According to BEEF-vdW against the same mixture, SrBe2Ge2 (space group P4/nmm) (compare: mixture) has a BEEF-vdW energy relative to the mixture of competing phases of 85 meV per atom.

At the BEEF-vdW against the same mixture level, YAl₂Si₂ (space group P-3m1) (compare: mixture) shows a BEEF-vdW energy relative to the mixture of competing phases of 16 meV per atom.